DFT results

According to MS2, Pb<sub>3</sub>Zr<sub>2</sub>SnO<sub>9</sub> in No. 123 (at 4 GPa) (remark: doubtful) has a m<sub>h</sub>* (harmonic average over directions) of 0.485 m_0.
At the DFT-PBEsol level, Y<sub>2</sub>O<sub>3</sub> in No. 11 (+0.75% biaxial strain in the (010) plane) shows a m<sub>h</sub>* (harmonic average over directions) of 1.181 m_0, an energy relative to the unstrained structure of 1.506 meV per atom and an average in-plane stress (σ<sub>xx</sub> + σ<sub>yy</sub>)/2 (tensile > 0) of 2.509 GPa.
At the GFN1-xTB (tight binding) level, SnSi<sub>7</sub>C<sub>8</sub> in No. 156 shows a m<sub>h</sub>* (harmonic average over directions) of 1.241 m_0.
According to DFT-r2SCAN, cubic PbTiO<sub>3</sub> in No. 221 has a m<sub>h</sub>* (harmonic average over directions) of 0.447 m_0.
According to PBEsol+D3, LiBeAs in No. 194 has a m<sub>h</sub>* (harmonic average over directions) of 0.355 m_0.
According to r2SCAN+D3(BJ), InGa<sub>3</sub>Se<sub>4</sub> in No. 156 has a m<sub>h</sub>* (harmonic average over directions) of 0.257 m_0.
At the DFT-PBEsol level, Al<sub>2</sub>PSb in No. 160 (+3.6% shear strain between [1-100] and [11-20]) (remark: doubtful: the gap is so narrow that the bands may be inverted) shows a m<sub>h</sub>* (harmonic average over directions) of 0.223 m_0.
According to TASK, Al<sub>4</sub>S<sub>3</sub>Se<sub>3</sub> in No. 10 (remark: doubtful) has a m<sub>h</sub>* (harmonic average over directions) of 0.523 m_0.
At the MS2 level, a sheet of Bi<sub>2</sub>InSbTe<sub>6</sub> (remark: doubtful) shows a m<sub>h</sub>* (harmonic average over directions) of 0.320 m_0.
According to DFT-PBEsol, Ge<sub>2</sub>SSe in No. 31 has a m<sub>h</sub>* (harmonic average over directions) of 0.299 m_0.
According to revPBE+D3(BJ), MgGeO<sub>3</sub> in No. 12 has a m<sub>h</sub>* (harmonic average over directions) of 3.008 m_0.
At the DFT-PBE level, defect chalcopyrite ZnGa<sub>2</sub>Se<sub>4</sub> shows a m<sub>h</sub>* (harmonic average over directions) of 0.317 m_0.
According to DFT (LDA), Ta<sub>2</sub>O<sub>5</sub> in No. 65 (+1.6% biaxial strain in the (001) plane) has a m<sub>h</sub>* (harmonic average over directions) of 2.159 m_0 and an average in-plane stress (σ<sub>xx</sub> + σ<sub>yy</sub>)/2 (tensile > 0) of 9.145 GPa.
At the DFT-PBEsol level, 4H-ZnS in No. 186 (-0.75% biaxial strain in the (0001) plane) shows a m<sub>h</sub>* (harmonic average over directions) of 0.424 m_0, an energy relative to the unstrained structure of 1.236 meV per atom and an average in-plane stress (σ<sub>xx</sub> + σ<sub>yy</sub>)/2 (tensile > 0) of -1.187 GPa. Experimentally, unstrained ZnS (phase not stated) has a hole mass of 0.59 m_e.
According to optB86b-vdW, BaMgOTe in No. 160 (remark: doubtful) has a m<sub>h</sub>* (harmonic average over directions) of 0.402 m_0.
At the DFT-PBE level, YScIn<sub>2</sub>N<sub>4</sub> in No. 8 shows a m<sub>h</sub>* (harmonic average over directions) of 0.571 m_0.